DFT results

| Compound | Symmetry | Theory | Remark | Magnetic moment [Bohr magnetons per atom] |
|---|---|---|---|---|
| Mn8Al9Si7 | P4mm | DFT-r2SCAN | the magnetic order is undecided | 0.1 |
| Na2Nb3O6 | P-62m, #189 | DFT-r2SCAN | - | 0.0 |
| CsNaLa2O4 | P2/m | r²SCAN+rVV10 | - | 0.0 |
| TmIr4B4 | P42/n, #86 | DFT-PBE | 4f moments left out | 0.0 |
| Li2WO4·H2O | P2/c, #13 | r²SCAN+rVV10 | - | 0.0 |
| Li6B5C7 | P-62m, #189 | DFT-PBE | - | 0.0 |
| ZrPtH | Cmcm | DFT-r2SCAN | - | 0.0 |
| TiV(BO3)2 | R-3, #148 | r²SCAN+U | - | 0.3 |
| Cu2ZrCl6 | P-31m, #162 | HSE06+D3 | - | 0.0 |
| Zn2Ge3O8 | P4332, #212 | DFT-r2SCAN | - | 0.0 |
| BiSe | Pnnm | r²SCAN+rVV10 | - | 0.0 |
| Li3MnScO5 | C2/m | DFT-r2SCAN | - | 0.0 |